crystal & symmetry & system & theory & remark & result \\
\hline
Au5Sn & R32 & As_Sn defect, 1 in 4 & PBEsol & doubtful & electronic density of states near the Fermi level (within about 0.4 eV) 0.277 states/eV per atom \\
HfNbCN & R3m & Zr_Hf defect, 14.3% Zr & PBE & - & electronic density of states near the Fermi level (within about 0.4 eV) 0.327 states/eV per atom \\
NaCl-type LaSb & - & neutral V_La defect, 32-atom cell & PBE & - & electronic density of states near the Fermi level (within about 0.4 eV) 0.385 states/eV per atom \\
rock-salt TiN & Fm-3m & - & PW91 & - & electronic density of states near the Fermi level (within about 0.4 eV) 0.411 states/eV per atom \\
LiCo6P4 & P-6m2 & - & r2SCAN & - & electronic density of states near the Fermi level (within about 0.4 eV) 0.523 states/eV per atom \\
MoTe2 & Pa-3 & - & PBE & - & electronic density of states near the Fermi level (within about 0.4 eV) 0.556 states/eV per atom; spin polarization near the Fermi level -58.63 %; largest on-site spin moment 1.667 Bohr magnetons \\
NbMo2SnS8 & P-6m2 & neutral Mo vacancy, 36-atom cell & PBE+D3(BJ) & - & electronic density of states near the Fermi level (within about 0.4 eV) 0.385 states/eV per atom \\
Li3TlTe3 & Pm-3m & - & PBEsol & - & electronic density of states near the Fermi level (within about 0.4 eV) 0.409 states/eV per atom \\